When the loss of one H atom from adsorbed HCOOH to the Mo(110) surface, leaving COOH* and H*, at a (CH3)3CN precoverage of 1.7 per nm² (simulation cell of 1.75 nm² in the surface plane) is calculated with rev-vdW-DF2 (remark: this method missed its lab check on clean surfaces' barriers; the clean surface's cell may differ in width), the energy of the transition state less that on the clean surface, both relative to the gas is -0.11 eV.
We ran r²SCAN+rVV10//rev-vdW-DF2 on the reaction Rh(C2H4)2(acac)* → Rh(C2H4)(acac)* + C2H4* on Rh(211) precovered with 7.9 O per nm² (1.78 nm² cell, acac: acetylacetonate) (remark: the same calculation in rev-vdW-DF2 missed its lab check on clean surfaces' barriers; the surface itself rearranges; DFT didn't follow the whole path; the slab's lower magnetic state isn't used; it binds differently on the clean surface) and found that its energy of the transition state less that on the clean surface, both relative to the gas is 1.92 eV.
We ran r²SCAN+rVV10//rev-vdW-DF2 on the reaction Ir(MeCp)(chd)* → Ir(cyclo[CH2CHCHCHCHCH])(MeCp)* + H* on Ir(211) precovered with 7.7 O per nm² (1.82 nm² cell, chd: 1,3-cyclohexadiene) (remark: the same calculation in rev-vdW-DF2 missed its lab check on clean surfaces' barriers; the barrier may be far too high, as the path may not begin at the reactant's lowest pose; it binds differently on the clean surface; the clean surface's value is doubtful) and found that its energy of the transition state less that on the clean surface, both relative to the gas is 2.34 eV.
When the reaction Ru(C2H5)Cp(CO)2* → Ru(C2H5)Cp(CO)* + CO* on Ru(10-15) precovered with 8.9 NH per nm² (simulation cell of 1.69 nm² in the surface plane) is calculated with rev-vdW-DF2 (remark: this method missed its lab check on clean surfaces' barriers; it binds differently on the clean surface), the energy of the transition state less that on the clean surface, both relative to the gas is 2.04 eV.